Simulation summary

Crystal & Symmetry & Theory & Remark & Relative energy vs. the P-6m2 ordering with 12% heteroatomic pairs [meV per atom] \\
\hline
ordered Mo$_{0.5}$W$_{0.5}$N & P-3m1, No. 164 & PW91 & doubtful: it includes the strain energy of another functional's geometry & 0.187 \\